DFT results

Ti$_2$BP in P6$_3$/mmc, No. 194 by HSE06 -> density of states within about 0.2 eV of the Fermi energy 0.236 states/eV per atom, Voigt–Reuss–Hill shear modulus 109.6 GPa, polycrystalline Young's modulus (Hill) 270.9 GPa, elastic stiffness constant C$_{11}$ 261.1 GPa, elastic stiffness constant C$_{12}$ 96.44 GPa, elastic stiffness constant C$_{13}$ 124.4 GPa
α-Al, uniaxial ε_[111] = -3.6%, ε$_⊥$ = 0 by HSE06 -> density of states within about 0.2 eV of the Fermi energy 0.330 states/eV per atom, Fermi-surface average of v$_F$ 16.63 10⁵ m/s, σ (uniaxial, tension positive) -5.885 GPa
Al$_2$PdAgTa$_2$ in C2/m, No. 12, same cell size and shape as Ta$_2$CuPdAl$_2$ by HSE06 -> density of states within about 0.2 eV of the Fermi energy 0.444 states/eV per atom
InSn$_3$N in Pm$\bar{3}$m, No. 221 by HSE06 -> density of states within about 0.2 eV of the Fermi energy 0.412 states/eV per atom